Computed values

Hf$_{4}$NbN$_{5}$ (space group #139), -1.2% (100) biaxial strain by GGA-PBE (remark: doubtful) -> density of states within about 0.2 eV of the Fermi energy 0.336 states/eV per atom
Ti$_{2}$MoRu (space group #123) by WC -> density of states within about 0.2 eV of the Fermi energy 0.736 states/eV per atom, mean Fermi velocity ⟨v$_{F}$⟩ 5.252 10⁵ m/s
Mo$_{4}$IrPt$_{2}$Ag (space group #25), +0.75% (001) biaxial strain by r2SCAN meta-GGA -> density of states within about 0.2 eV of the Fermi energy 0.643 states/eV per atom, strain energy 2.825 meV atom⁻¹, average in-plane normal stress (+ tensile, − compressive) 3.998 GPa
CoAg (space group #123) by SCAN -> density of states within about 0.2 eV of the Fermi energy 0.384 states/eV per atom, degree of spin polarisation around E$_{F}$ -37.13 %, max. atomic spin moment m$_{s}$ 2.011 μB
Cr$_{3}$GaP (space group #113) by GGA-PBEsol -> density of states within about 0.2 eV of the Fermi energy 0.402 states/eV per atom
inverse perovskite Sc$_{3}$AlC by DFT-LDA (remark: doubtful) -> density of states within about 0.2 eV of the Fermi energy 0.236 states/eV per atom
Co$_{3}$PdSi$_{4}$ (space group #146) by DFT-LDA -> density of states within about 0.2 eV of the Fermi energy 0.431 states/eV per atom
FeCoNi (space group #44), ε$_{biax}$ = +3% in the (001) plane, all other strains zero by DFT-LDA -> density of states within about 0.2 eV of the Fermi energy 1.293 states/eV per atom, mean Fermi velocity ⟨v$_{F}$⟩ 2.299 10⁵ m/s, degree of spin polarisation around E$_{F}$ -73.42 %, max. atomic spin moment m$_{s}$ 2.606 μB
TiTaRuPt (space group #47) by RPBE -> density of states within about 0.2 eV of the Fermi energy 1.028 states/eV per atom, mean Fermi velocity ⟨v$_{F}$⟩ 4.071 10⁵ m/s
Sr$_{2}$ZrRuO$_{6}$ (space group #87), uniaxial [100] strain of +2.4% by AM05 -> density of states within about 0.2 eV of the Fermi energy 0.284 states/eV per atom, degree of spin polarisation around E$_{F}$ -77.79 %, max. atomic spin moment m$_{s}$ 1.293 μB
Ti$_{2}$Ga$_{2}$SnGe (space group #99), -1.2% (001) biaxial strain by GGA-PBE -> density of states within about 0.2 eV of the Fermi energy 0.591 states/eV per atom
Ta2VC3 (space group Immm), -2.4% biaxial strain in the (001) plane by r2SCAN meta-GGA -> density of states within about 0.2 eV of the Fermi energy 0.401 states/eV per atom, strain energy 27.28 meV atom⁻¹, average in-plane normal stress (+ tensile, − compressive) -17.71 GPa
Si5C3 (space group Pm), +2% uniaxial strain along [100], other dimensions held by rev-vdW-DF2 -> density of states within about 0.2 eV of the Fermi energy 0.131 states/eV per atom, strain energy 5.037 meV atom⁻¹, uniaxial stress (+ tensile, − compressive) 6.106 GPa
InGaBi2 (space group P4/mmm), +3% biaxial strain in the (001) plane by DFT-LDA -> density of states within about 0.2 eV of the Fermi energy 0.510 states/eV per atom, mean Fermi velocity ⟨v$_{F}$⟩ 9.649 10⁵ m/s, strain energy 9.313 meV atom⁻¹, average in-plane normal stress (+ tensile, − compressive) 1.793 GPa
AuCuSn$_{2}$ (space group #187) by RPBE -> density of states within about 0.2 eV of the Fermi energy 0.355 states/eV per atom
TlGaSeTe (space group #186) by r²SCAN+D3(BJ) (remark: doubtful) -> density of states within about 0.2 eV of the Fermi energy 0.049 states/eV per atom
LaNiSi (space group #109), ε$_{biax}$ = -4.5% in the (001) plane, all other strains zero by WC -> density of states within about 0.2 eV of the Fermi energy 0.753 states/eV per atom, strain energy 64.52 meV atom⁻¹, average in-plane normal stress (+ tensile, − compressive) -12.82 GPa
BaCuSb (space group P63/mmc), at 1 GPa by GGA-PBEsol -> density of states within about 0.2 eV of the Fermi energy 0.150 states/eV per atom
TiBr$_{3}$, freestanding sheet, uniaxial strain ε$_{xx}$ = +1.5%, x ∥ shortest lattice vector by GGA-PBE -> density of states within about 0.2 eV of the Fermi energy 0.525 states/eV per atom, degree of spin polarisation around E$_{F}$ 99.98 %, max. atomic spin moment m$_{s}$ 0.746 μB, strain energy 0.934 meV atom⁻¹, uniaxial stress (tension positive) 0.346 N/m
NaCl-type SnAs by WC -> density of states within about 0.2 eV of the Fermi energy 0.311 states/eV per atom, mean Fermi velocity ⟨v$_{F}$⟩ 15.10 10⁵ m/s
MoP (space group #187) by r2SCAN meta-GGA -> density of states within about 0.2 eV of the Fermi energy 0.372 states/eV per atom, mean Fermi velocity ⟨v$_{F}$⟩ 6.392 10⁵ m/s
TiN, uniaxial [111] strain of -3.6% by TPSS -> density of states within about 0.2 eV of the Fermi energy 0.408 states/eV per atom, mean Fermi velocity ⟨v$_{F}$⟩ 7.145 10⁵ m/s, strain energy 16.75 meV atom⁻¹, uniaxial stress (+ tensile, − compressive) -14.83 GPa
fcc Fe (space group #225) by GGA-PBE (remark: not the ground state; doubtful) -> density of states within about 0.2 eV of the Fermi energy 1.480 states/eV per atom, elastic stiffness constant C$_{11}$ 334.9 GPa, elastic stiffness constant C$_{12}$ 148.8 GPa, VRH Poisson's ratio 0.230, longitudinal acoustic velocity (polycrystalline average) 6.706 km s⁻¹; vs experiment: C11 = 154 GPa (γ (fcc), single crystal, 1428 K, adiabatic, approximate), C12 = 122 GPa (fcc, 1428 K); Fe (Im-3m): longitudinal speed of sound = 5.85 km/s (plate (bulk) velocity); Fe (phase not stated): Poisson's ratio = 0.284 (120 K)
CdSiN2 (space group P-6m2), on the lattice of ZnSiN2 by DFT-LDA -> density of states within about 0.2 eV of the Fermi energy 0.343 states/eV per atom, mean Fermi velocity ⟨v$_{F}$⟩ 5.827 10⁵ m/s